Crystal; Symmetry; Theory; Remark; Average distance from the Ti site to its first coordination shell [Å]
NiPtTi2Si4; Pm, No. 6; PBE; -; 2.726
Pt2Co2SiTi3; Pm, No. 6; PBEsol; -; 2.599
Ti2SSeTe2; P3m1, No. 156; PBE+D3(BJ); doubtful: the result may have an error that comes from the set-up or the analysis; 2.562
Ti2P3I3; Pm, No. 6; r²SCAN+D3(BJ); -; 2.504
TiO2(B); C2/m, No. 12; PBE; -; 1.960